DFT results

PBEsol on rescaled r2SCAN geometries predicts that interstitial B in TaC (space group Fm-3m) (most stable site, B next to 3 C and 1 Ta, B taken from B2H6 with release of H2) (remark: not checked against measurements) has a solution energy (without zero-point energy) of 3.73 eV and a solution energy (with zero-point energy from r2SCAN) of 3.43 eV.
PBEsol on r2SCAN geometries predicts that an extra Ru atom in amorphous Zn2SiO4 (charge +3, Fermi level at mid-gap, mean over cells' lowest sites) (remark: not checked against measurements; a learned potential made the glass) has a solution energy (against bulk Ru) of 2.46 eV and a solution energy (against a free Ru atom) of -5.30 eV.
optB86b-vdW on r2SCAN geometries gives the point defect Mn$_{\mathrm{Si}}$ in tantalum disilicide (space group #180) (remark: not checked against measurements) a solution energy (against bulk Mn and bulk Si) of 1.13 eV.
HSE06 on r2SCAN geometries predicts that an interstitial In atom in borosilicate glass with a B:Si ratio of 4:15 (charge state +1, E$_{F}$ at midgap, averaged over the lowest-energy site of each cell) (remark: not checked against measurements; the glass is a bond-switching model) has a solution energy (against a free In atom) of -1.98 eV.
rev-vdW-DF2 on r2SCAN+rVV10 geometries predicts that one triplet O2 molecule in HfSiO$_{4}$ in the amorphous state (lowest-energy site in one cell, centered 3.1 Å from the nearest atom of the pristine glass, shortest contact O–Hf 2.78 Å) (remark: not checked against measurements; a learned potential made the glass; bonds of the glass change; the search can miss sites where the gas takes an electron or reacts) has a solution energy (from the free gas, negative if bound) of -0.31 eV.
RPBE on rescaled r2SCAN geometries predicts that P bound to a monovacancy in iridium (space group #225) (relative to the vacancy-free host, P adjacent to 12 Ir, PH$_{3}$ as P source and H$_{2}$ as by-product) (remark: not checked against measurements) has a solution energy (without zero-point energy) of 1.28 eV and a solution energy (with zero-point energy from r2SCAN) of 1.08 eV.
HSE06 on r2SCAN geometries gives an excess Tl atom in non-crystalline SiO$_{2}$ (charge state +3, E$_{F}$ at midgap, averaged over the lowest-energy site of each cell) (remark: not checked against measurements; a learned potential made the glass) a solution energy (against a free Tl atom) of 6.52 eV.
RPBE on r2SCAN geometries predicts that an excess Cu atom in non-crystalline MoN (relaxed from the largest voids, site-averaged) (remark: not checked against measurements; a learned potential made the glass) has a solution energy (against bulk Cu) of 1.11 eV.
r2SCAN predicts that the point defect Pt$_{\mathrm{Co}}$ in cobalt disilicide (space group #225) (chemical-potential range limited by precipitation of the pure elements or by vacancies forming spontaneously, without other compounds as competing phases) (remark: not checked against measurements) has a solution energy (Co-rich, Pt from bulk Pt) of -0.19 eV and a solution energy (Si-rich, Pt from bulk Pt) of -1.42 eV.
optB86b-vdW on r2SCAN geometries gives the point defect Ru$_{\mathrm{Ta}}$ in tantalum (space group #229) (remark: not checked against measurements) a solution energy (against bulk Ru) of -1.07 eV.
r2SCAN+rVV10 on rescaled r2SCAN geometries gives the V_Si–C complex in iridium monosilicide (space group #62) (C coordinated by 4 Ir, vacancy formation energy included, referenced to diamond and elemental Si) (remark: not checked against measurements) a solution energy (without zero-point energy) of 4.23 eV.
DD-PBE0 on r2SCAN geometries predicts that a single Mg atom inserted into the a-Si:H network at 10 at.% H (charge state 0, averaged over the lowest-energy site in each cell) (remark: not checked against measurements; a learned potential made the glass) has a solution energy (against a free Mg atom) of -1.86 eV.
DD-PBE0 on r2SCAN geometries predicts that an excess Cu atom in non-crystalline Hf$_{2}$Si$_{2}$O$_{5}$N$_{2}$ (charge state -1, E$_{F}$ at midgap, averaged over the lowest-energy site of each cell) (remark: not checked against measurements; a learned potential made the glass) has a solution energy (against a free Cu atom) of -0.49 eV.
r2SCAN+rVV10 predicts that one Ar atom in SiOCN (amorphous, 11 at% H, model formula Si$_{40}$O$_{40}$N$_{18}$C$_{10}$H$_{14}$) (lowest-energy site in one cell, centered 2.87 Å from the nearest atom of the pristine glass, shortest contact Ar–H 2.86 Å) (remark: not checked against measurements; the glass is a bond-switching model) has a solution energy (from the free gas, negative if bound) of -0.26 eV and a zero-point correction to the solution energy of 0.01 eV.
PBE0-D3(BJ) on r2SCAN+rVV10 geometries predicts that one H2O molecule in organosilica glass (SiCOH) with Si:CH3 = 3:2 (model composition Si$_{27}$C$_{18}$O$_{45}$H$_{54}$) (lowest-energy site in one cell, centered 2.23 Å from the nearest atom of the pristine glass, shortest contact H–O 1.88 Å) (remark: not checked against measurements; the glass is a bond-switching model) has a solution energy (from the free gas, negative if bound) of -0.44 eV.
PBEsol on r2SCAN geometries predicts that the point defect Co$_{\mathrm{C}}$ in ditungsten carbide (space group #162) (energetically preferred site among the inequivalent ones) (remark: not checked against measurements) has a solution energy (against bulk Co and diamond) of 3.49 eV.
r2SCAN gives the point defect F$_{\mathrm{i}}$ in dinickel silicide (space group #62) (lowest-energy site, F coordinated by 1 Si and 3 Ni, F from HF with H$_{2}$ as by-product) (remark: not checked against measurements) a solution energy (without zero-point energy) of 3.88 eV and a solution energy (with zero-point energy) of 3.82 eV.
r2SCAN gives the point defect Ta$_{\mathrm{Sc}}$ in scandium trialuminide (space group #221) (remark: not checked against measurements) a solution energy (against bulk Ta and bulk Sc) of 1.06 eV.
RPBE on r2SCAN geometries predicts that the point defect Si$_{\mathrm{N}}$ in dimolybdenum nitride (space group #141) (remark: not checked against measurements; the host's order may not be its lowest; the perfect host can distort, which makes this less sure; the ideal crystal is unstable in this method) has a solution energy (against bulk Si and N2) of 3.28 eV.
optB86b-vdW on r2SCAN geometries predicts that the point defect Al$_{\mathrm{Cu}}$ in copper (space group #225) (remark: not checked against measurements) has a solution energy (against bulk Al) of -0.66 eV.
r2SCAN on r2SCAN+rVV10 geometries gives one NH3 molecule in fluorosilicate glass (SiOF) with 7% F (modelled as Si36F8O68) (at one cell's lowest site, centred 2.16 Å from the nearest atom of the undisturbed glass, closest contact H to F 2.01 Å) (remark: not checked against measurements; the glass is a bond-switching model) a solution energy (from the free gas, negative if bound) of -0.24 eV.
DD-PBE0 on r2SCAN geometries predicts that an excess Na atom in non-crystalline WO$_{3}$ (charge state +1, E$_{F}$ at midgap, averaged over the lowest-energy site of each cell) (remark: not checked against measurements; a learned potential made the glass) has a solution energy (against a free Na atom) of -5.85 eV.
rev-vdW-DF2 on r2SCAN+rVV10 geometries gives one He atom in Al$_{2}$O$_{3}$ in the amorphous state (lowest-energy site in one cell, centered 2.52 Å from the nearest atom of the pristine glass, shortest contact He–Al 2.58 Å) (remark: not checked against measurements; a learned potential made the glass) a solution energy (from the free gas, negative if bound) of 0.13 eV.
r2SCAN+rVV10 gives one He atom in Si$_{3}$N$_{4}$ in the amorphous state (lowest-energy site in one cell, centered 2.7 Å from the nearest atom of the pristine glass, shortest contact He–N 2.71 Å) (remark: not checked against measurements; a learned potential made the glass) a solution energy (from the free gas, negative if bound) of 0.06 eV and a zero-point correction to the solution energy of 0.04 eV.
PBE0-D3(BJ) on r2SCAN+rVV10 geometries gives one NO molecule in organosilicate glass (SiCOH) with one methyl group to three Si (modelled as Si30C10O55H30) (at one cell's lowest site, centred 2.82 Å from the nearest atom of the undisturbed glass, closest contact O to H 2.70 Å) (remark: not checked against measurements; the glass is a bond-switching model; the search can miss sites where the gas takes an electron or reacts) a solution energy (from the free gas, negative if bound) of -0.24 eV.
optB86b-vdW on r2SCAN geometries gives Cu on N's site in V2N (space group P-31m) (the lowest of the inequivalent sites, rich limits set by the pure elements or spontaneous vacancies, ignoring other compounds) (remark: not checked against measurements) a solution energy (V-rich, Cu from bulk Cu) of 3.60 eV and a solution energy (N-rich, Cu from bulk Cu) of 6.89 eV.
PBEsol on r2SCAN geometries predicts that the point defect Pt$_{\mathrm{i}}$ in zirconium nitride (space group #225) (remark: not checked against measurements; it pushes an atom of N off its site) has a solution energy (against bulk Pt) of 8.53 eV.
rev-vdW-DF2 on r2SCAN+rVV10 geometries gives one Ne atom in amorphous Si2N2O (at one cell's lowest site, centred 2.56 Å from the nearest atom of the undisturbed glass, closest contact Ne to O 2.62 Å) (remark: not checked against measurements; a learned potential made the glass) a solution energy (from the free gas, negative if bound) of 0.07 eV.
PBEsol on rescaled r2SCAN geometries predicts that the V_Al–B complex in titanium aluminide (space group #123) (B with 8 Ti and 4 Al neighbors, incl. vacancy formation, μ_B from B$_{2}$H$_{6}$ with H$_{2}$ released, μ_Al from pure Al) (remark: not checked against measurements; run without spin, though r2SCAN would give the crystal moments) has a solution energy (without zero-point energy) of 1.67 eV and a solution energy (with zero-point energy from r2SCAN) of 1.27 eV.
r2SCAN+rVV10 predicts that one HCl molecule in amorphous Si:H at 10 at.% H concentration (cell composition H$_{12}$Si$_{108}$) (lowest-energy site in one cell, centered 2.78 Å from the nearest atom of the pristine glass, shortest contact H–Si 2.07 Å) (remark: not checked against measurements; a learned potential made the glass; for the intact gas, which may also react with the glass) has a solution energy (from the free gas, negative if bound) of 0.33 eV and a zero-point correction to the solution energy of 0.00 eV.
r2SCAN predicts that the point defect Ru$_{\mathrm{C}}$ in tantalum hemicarbide (space group #164) (remark: not checked against measurements) has a solution energy (against bulk Ru and diamond) of 7.21 eV.
r2SCAN+rVV10 on r2SCAN geometries predicts that a single Ru interstitial in a-C:H with 36% H content (charge state 0, averaged over the lowest-energy site in each cell) (remark: not checked against measurements; the glass is a bond-switching model; the glass settled further in some cells) has a solution energy (against bulk Ru) of 2.59 eV and a solution energy (against a free Ru atom) of -4.08 eV.